Computed values

crystal; symmetry; theory; remark; formation energy [eV/atom]
Bi3Te2S2; C2/m; PET-MAD-S 1.6 (machine-learned potential); doubtful: it relaxed to a cell whose proportions differ from the given one's by over 8%; -0.25
La4Cd4SiGe3; C2, #5; LDA; doubtful: it includes the strain energy of another functional's geometry; -0.56